{"compound": "bare (110) face of RuAl", "system": "surface Ru atom (bonded to 6 Al and 4 Ru, and to C and O of the adsorbate; 0.1 Å above the adsorbate-free surface's top heavy atom; one of 2 alike) beside intact adsorbed Co(CO)3(NO), coverage 1.00 per nm²", "method": "PBEsol ΔSCF on r2SCAN+rVV10 geometries", "remark": "its lab check passed, but had no case like this; its calibration, in a metal, may not carry over; at best metastable, as a reacted form is lower", "BE(Ru 3d5/2) relative to the Fermi edge with single-line experimental calibration [eV]": 278.86}
{"compound": "Ru(0001) (clean surface)", "system": "surface Ru atom (bonded to 9 Ru, and to O and C of the adsorbate; level with the adsorbate-free surface's top heavy atom) beside reacted CoCp(CO)2 (split into C6H5CoO (on Ru) and CO (on Ru)), coverage 0.99 per nm²", "method": "RPBE ΔSCF on r2SCAN+rVV10 geometries", "remark": "its lab check passed, but had no case like this; other products may be lower", "BE(Ru 3d5/2) relative to the Fermi edge with single-line experimental calibration [eV]": 279.89, "ΔBE(Ru 3d5/2) vs. the substrate peak [eV]": -0.10}